SrSnS2 in P21/m, (100) surface, 8.4 Å film
functional: HISS
ionization potential (IP): 5.04 eV